Calculated properties

WC run on tetragonal intermetallic FeCoPt4Ni4 (space group P4mm, No. 99) finished: DOS within ~0.2 eV of E_F = 1.266 states/eV per atom, spin polarization near the Fermi level = -57.26 %, maximum atom-resolved spin moment = 2.814 μB
LDA run on tetragonal intermetallic Ti5FeZn4 (space group P4/mmm, No. 123) finished: bulk modulus K = 149 GPa